Computed values

- Al3Sc6In2GaN12 (P-1): rev-vdW-DF2 formation energy from the elements -1.35 eV per atom
- tetragonal Hf1 Pd9 Zn2 (P4/mmm, #123), Ga_Zn, 1-in-4 replacement: r2SCAN substitution energy -0.63 eV
- Hf4ZrCu (P4/mmm), (101) surface, 12.1 Å film: r2SCAN N(E) within ~0.2 eV of EF 0.901 states/eV per atom
- hexagonal Au3 Cu2 Zr3 (P-62m, #189), Nb_Zr, 1-in-9 replacement: PBEsol N(E) within ~0.4 eV of EF 0.852 states/eV per atom
- tetragonal N1 Pt1 Sc1 Ti2 (I4/mcm, #140), neutral V_Sc, 30-atom supercell: r2SCAN N(E) within ~0.4 eV of EF 0.601 states/eV per atom
- trigonal rubidium iron molybdate (P-3, #147): PBEsol (remark: not the ground state) cell volume per atom 17.4 Å³ per atom
- monoclinic Ag2 Al1 Te3 (Cc, #9): r2SCAN N(E) within ~0.4 eV of EF 0.489 states/eV per atom
- Sn2Ge6Se7Te (Pm), neutral Te interstitial, 32-atom cell: HSE12s calculated widest gap in the density of states around EF 0.828 eV, calculated ε(lowest unoccupied) − ε(highest occupied) 0.828 eV
- V15Rh (Pm-3m), neutral Rh-on-V antisite (site 2 of 4), 32-atom cell: PBEsol N(E) within ~0.4 eV of EF 1.237 states/eV per atom
- orthorhombic Ag1 S4 Sc5 Se4 (Imm2, #44): HSE06 mean Se–neighbor distance (4 nearest neighbors) 2.682 Å
- RhNiP (P-62m), (10-10) surface, 5.1 Å film: r2SCAN γ_surf 1.67 J/m2
- tetragonal Co4 Zn1 (I4/m, #87): PBEsol formation energy from the elements 0.03 eV per atom
- CsMnAs (P4/nmm), Li substituting for Mn, 1 in 8: PBEsol (remark: doubtful: the cell's symmetry or starting geometry may have kept it from a lower structure) lattice parameter along the a axis 4.176 Å, c lattice constant 12.03 Å, lattice volume change on a per-atom basis 0.791 %
- tetragonal Ge1 Mg1 V1 (P4/nmm, #129): PBEsol elastic stiffness constant C33 202.3 GPa, elastic stiffness constant C44 55.04 GPa, Poisson's ratio from the Hill-averaged bulk and shear moduli 0.273, polycrystalline longitudinal elastic wave velocity vl 5.761 km s⁻¹, polycrystalline shear wave velocity 3.221 km s⁻¹, Debye temperature from elastic constants 420.4 K
- Cd4SSe2Te (I-42m), (100) surface, 12.2 Å film: HISS (remark: doubtful: the cell's symmetry or starting geometry may have kept it from a lower structure) valence band maximum below the vacuum level 5.20 eV
- NiAl2 (I4/mmm), Zn substituting for Al (10-fold site), 1 in 20: BEEF-vdW N(E) within ~0.4 eV of EF 0.398 states/eV per atom
- tetragonal Pt7 V1 (I4/mmm, #139): PET-OMat-S (machine-learned potential) formation energy from the elements -0.27 eV per atom
- monoclinic Ge8 S3 Se4 Te1 (Cm, #8): N12 calculated widest gap in the density of states around EF 0.246 eV, calculated ε(lowest unoccupied) − ε(highest occupied) 0.246 eV
- rhombohedral As1 Cl1 Sr2 (R-3m, #166): GW (G0W0 from r2SCAN) calculated band gap 2.25 eV
- orthorhombic Mg1 Se2 Zn1 (Pmn21, #31), (100) face, 8.2 Å slab: vdW-DF-cx valence band maximum below the vacuum level 6.01 eV
- tetragonal Al1 Ti5 Zn2 (I4/mmm, #139), (100) face, 9.9 Å slab: r2SCAN average nearest-neighbour interatomic distance 2.732 Å, slab thickness between the outermost nuclei 7.898 Å, shortest interatomic distance 2.678 Å
- tetragonal triiron aluminide (P4/mmm, #123), Ni_Fe (next to 2 Al and 12 Fe), 1-in-24 replacement: PBEsol N(E) within ~0.4 eV of EF 1.036 states/eV per atom, spin polarization P close to the Fermi level -24.43 %, total spin magnetic moment of the cell 47.98 μ_B, maximum local spin moment 2.445 μ_B
- monoclinic Au5 Cu4 Ga2 (C2/m, #12), (100) face, 12.8 Å slab: PBEsol N(E) within ~0.2 eV of EF 0.323 states/eV per atom
- rhombohedral Hf1 Mg1 O6 Y2 (R3, #146): r2SCAN+D3(BJ) calculated widest gap in the density of states around EF 5.398 eV, calculated ε(lowest unoccupied) − ε(highest occupied) 5.398 eV